- TiIr3O8 [Cmmm], -2% uniaxial strain along [001]: GGA-PBEsol longest Ti bond length in the first coordination shell 1.962 Å, average lateral strain 0.825 %